| crystal | symmetry | case | theory | result |
|---|---|---|---|---|
| ZrGeO₄ (zirconium orthogermanate) | Cmmm | under biaxial strain of -1.5% in the (010) plane | revM11 | computed min. direct gap 9.101 eV |
| Ti₂VPt | P4/mmm | in the Hf₂VPt lattice | r2SCAN+SOC | mean density of states in a window of roughly ±0.2 eV centred on E_F 1.172 states/eV per atom; average Fermi velocity 3.031 10⁵ m/s |
| Hf₂SnGeO₈ | Cmmm | - | PET-OMAD-S (machine-learned potential) | K_0 211 GPa |
| Ba2Lu2O5 | P4/mmm | -3% biaxial strain in the (001) plane | hybrid DFT (HSE06) | computed bandgap energy 3.43 eV |
| GaAl4As4Sb | Imm2 | - | DFT (PBEsol) | E_form -0.32 eV per atom |
| HfZr₂Ag | P4/mmm | - | hybrid DFT (HSE06) | computed bandgap energy 0.00 eV |
| SnGeSSe₃ | Pm | - | PET-OMAD-S+D3(BJ) (machine-learned potential) | Voigt–Reuss–Hill shear modulus 23.79 GPa; Young's modulus (Voigt–Reuss–Hill average) 61.15 GPa; max. Γ phonon freq. (computed cell) 311.1 cm-1; Hill-averaged Poisson ratio 0.285 |
| NbIn₂ | P4/mmm | - | hybrid DFT (HSE06) | elastic Debye temperature θ_D 236.7 K |
| RhZn2Al6 | P-62m | - | hybrid DFT (HSE06) | Voigt–Reuss–Hill shear modulus 35.13 GPa; Young's modulus (Voigt–Reuss–Hill average) 93.30 GPa; second-order elastic constant C11 202.7 GPa; second-order elastic constant C12 69.69 GPa; second-order elastic constant C13 56.49 GPa; second-order elastic constant C33 98.40 GPa |
| Sc₂Ru₃Al | Cmmm | - | HSE12s | lowest optical phonon frequency at Γ (imaginary shown as negative) 124.5 cm-1 |
| W2Mo2S7Se | P3m1 | -1.5% biaxial strain in the (0001) plane | DFT (LDA) | computed min. direct gap 1.451 eV |
| zinc-blende InSb | F-43m | - | DFT (r2SCAN) | max. Γ phonon freq. (computed cell) 172.4 cm-1 |